Simulation summary

Crystal  Symmetry  Case  Method  Remark  Result  experimental value
CdCN2 (cadmium carbodiimide)  R-3m  substitutional Li impurity at the Cd site (Li(Cd))  r²SCAN with HSE06 band edges  -  charge-state transition level (0/−1) referenced to the VBM 0.09 eV; charge-state transition level (0/−1) under the CBM 3.54 eV  -
(010)-oriented orthorhombic-I zirconium oxide surface  Pbca  top layer O, then Zr, O and O, from the bulk band edges  hybrid DFT (HSE06)  -  conduction band minimum below the vacuum level 3.09 eV  ZrO2 (phase not stated): electron affinity = 2.4 eV
low quartz (silicon dioxide)  -  substitutional As impurity at the O site (As(O))  hybrid DFT (HSE06)  further charges may be stable  ZPL for capture of a valence-band hole (initial charge state -1) 5.13 eV; relaxation energy for hole capture in charge state -1 1.04 eV; average phonon energy ⟨ħω⟩ for hole trapping at a defect of charge -1 86 meV; Huang–Rhys factor (lower bound) for hole capture in the -1 charge state 12.0; classical activation barrier to radiationless hole capture at a centre of charge -1 4.02 eV; PL band maximum ħω_max for radiative capture of a VBM hole in charge state -1 4.09 eV  -
sinoite (disilicon dinitride oxide)  -  B–H complex (B(Si)–H(i))  PBE0  B_Si–H_i(-2) is lower with its parts further apart  pair binding energy (energy released on pairing) for B(Si)⁻¹ + H(i)⁻¹ → (B(Si)–H(i))⁻² -0.68 eV  -
Cu2HgSnTe2Se2  C2  substitutional La impurity at the Hg site (La(Hg))  r²SCAN+rVV10 with HSE06 band edges  -  charge-state transition level (+1/0) referenced to the VBM 0.37 eV; charge-state transition level (+1/0) under the CBM 0.00 eV  -
ordered GaSb0.5P0.5  I-42d  substitutional Fe impurity at the Ga site (Fe(Ga)), at the chemical potential limit most favorable to the defect  r²SCAN with HSE06 band edges  -  E_form (EF at midgap) 1.08 eV  -
bixbyite indium sesquioxide  -  Hf–F complex (Hf(In)–F(i))  hybrid DFT (HSE06)  Hf_In–F_i can rearrange into a lower defect  total magnetisation (charge state +1) 1 μ_B; total magnetisation (charge state 0) 0 μ_B  -
(101)-oriented Zr4NbC4 surface  I4/m  top layer Zr, then C, Zr and C  DFT (r2SCAN)  -  surface relaxation Δz of the outer Zr atoms (relative to the slab center, outward positive) -0.15 Å  -
(101)-oriented LaRu2Al2B surface  P4/mmm  top layer half a plane of RuB, then Al  DFT (r2SCAN)  -  mean tensile surface stress (τ11 + τ22)/2 0.7 N/m  -
(110)-oriented CePt surface  Cmcm  top layer Ce, then Pt  DFT (r2SCAN)  -  mean tensile surface stress (τ11 + τ22)/2 1.4 N/m  -
alpha-titanium nitride bromide  Pmmn  -  r²SCAN+rVV10 with HSE06 band edges  -  n-type doping limit (E_CBM − EF) -0.71 eV  -
(10-1)-oriented C10H12FeN6O2PdS4 surface  P-1  top layer N (out of CHN), then half a plane of H, half a plane of C, H, C, H (out of CHN), HS and O, from the bulk band edges  hybrid DFT (HSE06)  -  E_vac − E_VBM 5.66 eV  -
Ca5MgTe6  C2/m  substitutional La impurity at the Ca site (La(Ca)), 2a (0, 0, 0)  r²SCAN+rVV10 with HSE06 band edges  -  number of singly occupied orbitals in the +1 charge state 0.00; number of singly occupied orbitals in the 0 charge state 1  -
TlNdS2  R-3m  Co on Nd's site  r²SCAN+rVV10 with HSE06 band edges  further charges may be stable  number of unpaired electrons outside 4f shells in charge state -1 3; number of unpaired electrons outside 4f shells in charge state -2 2  -
Bi2O2(TeO3)  Aem2  Te vacancy  r²SCAN+rVV10 with HSE06 band edges  further charges may be stable  luminescence band width at 300 K for capture of a hole by the defect with charge -2 0.55 eV  -
rutile titania  -  interstitial Ar (Ar(i)) diffusion, charge state 0  DFT (r2SCAN)  In r2SCAN a form with the displaced host atom further from the guest, or the host further rearranged, lies up to 0.3 eV below the lowest compact form  barrier to migration in the [0 0 1] direction 0.91 eV; 3D migration energy Em (upper bound) 1.25 eV  -
Dy2Pd2In  P4/mbm  (201) surface, ending in Pd over Dy  DFT (r2SCAN)  -  electron work function 3.59 eV  -
MgGeSb2  I-42d  Ge on Sb's site  r²SCAN+rVV10 with HSE06 band edges  -  charge-state transition level (0/−1) referenced to the VBM 0.02 eV; charge-state transition level (0/−1) under the CBM 0.98 eV  -
Sr2Cu0.75Pd0.25O3  Immm  random alloy  DFT (r2SCAN)  -  average volume per atom 14.6 Å^3/atom  -
(10-11)-oriented Dy2AuAl6Si4 surface  R-3m  top layer Dy, then Al  DFT (r2SCAN)  -  electron work function 3.72 eV  -
BeSiAsP  Cc  Al on Si's site, in the growth that favours it most  r²SCAN with HSE06 band edges  -  E_form (EF at midgap) 0.24 eV  -
MnNb2Se6  C2/m  -  r²SCAN+rVV10  -  exfoliation energy (E_exf) 21.8 meV/Å^2; exfoliation energy E_exf 77 meV atom⁻¹; monolayer work function 5.24 eV; layer thickness between outermost atomic planes 3.86 Å; d_interlayer (bulk) 6.30 Å  -
Sr(SCN)2 (strontium thiocyanate)  C2/c  substitutional Si impurity at the N site (Si(N))  r²SCAN with HSE06 band edges  -  number of singly occupied orbitals in the +3 charge state 0.00; number of singly occupied orbitals in the +2 charge state 1; number of singly occupied orbitals in the +1 charge state 0.00; number of singly occupied orbitals in the 0 charge state 1; number of singly occupied orbitals in the -1 charge state 0.00  -
LaRhO3 (lanthanum rhodium oxide)  Pnma  substitutional C impurity at the O site (C(O)), on the 4c site with fractional coordinates (0.48, 0.25, 0.6)  r²SCAN with HSE06 band edges  further charges may be stable  ZPL for capture of a valence-band hole (initial charge state 0) 1.24 eV; relaxation energy for hole capture in charge state 0 0.32 eV; average phonon energy ⟨ħω⟩ for hole trapping at a defect of charge 0 58 meV; Huang–Rhys factor (lower bound) for hole capture in the 0 charge state 5.6; classical activation barrier to radiationless hole capture at a centre of charge 0 0.65 eV; PL band maximum ħω_max for radiative capture of a VBM hole in charge state 0 0.92 eV  -
BaMgO2  Cmcm  substitutional K impurity at the Ba site (K(Ba))  r²SCAN with HSE06 band edges  further charges may be stable  emission linewidth at 300 K for electron capture by the 0 charge state 0.54 eV  -
(10-10)-oriented V10Si6C surface  P-31m  top layer 2 Si, then 2 V  DFT (r2SCAN)  -  electron work function 4.79 eV  -
Zr3.75Sc1.25Si3  P63/mcm  random alloy  DFT (r2SCAN)  -  formation energy from the elements -0.84 eV/atom  -
Ga3AlO6  P-1  (010) surface, ending in 2 O over GaAlO2, from the bulk band edges  DFT (r2SCAN)  -  E_vac − E_VBM 7.13 eV  -
CdZnS2  Cm  (010) surface, ending in CdZnS2 over CdZnS2  DFT (r2SCAN)  -  surface relaxation Δz of the outer Cd atoms (relative to the slab center, outward positive) -0.36 Å; surface relaxation Δz of the outer Zn atoms (relative to the slab center, outward positive) -0.51 Å  -
C14H12CdN8S2  P-1  -  r²SCAN+rVV10  -  d_interlayer (bulk) 6.91 Å; shortest interlayer contact 2.55 Å  -
HfO2 (hafnium dioxide)  Pca2_1  Si–Sr complex (Si(Hf)–Sr(Hf))  DFT (r2SCAN)  the host may rearrange around Si_Hf–Sr_Hf(0)  metastable charge-state transition level (0/−1) referenced to the VBM 0.88 eV  -
Ag2HgSnTe2S2  C2  substitutional La impurity at the Hg site (La(Hg)), at the chemical potential limit most favorable to the defect  r²SCAN+rVV10 with HSE06 band edges  -  formation energy E_f of the defect with charge +1 for a Fermi level at the top of the valence band 1.15 eV; formation energy E_f of the defect with charge 0 for a Fermi level at the top of the valence band 1.79 eV; formation energy E_f of the defect with charge -1 for a Fermi level at the top of the valence band 3.10 eV  -